C₄H₈N₃O₄As (space group #1) by DFT-LDA -> calculated E_g (direct) 3.470 eV
TiNbCo₆ (space group #225) by r2SCAN meta-GGA -> D(E) averaged from about 0.2 eV below to about 0.2 eV above E_F 0.814 states/eV per atom, Hill shear modulus 137.8 GPa, E_VRH 348.7 GPa, single-crystal elastic constant C11 373.1 GPa, single-crystal elastic constant C12 184.0 GPa, single-crystal elastic constant C44 177.5 GPa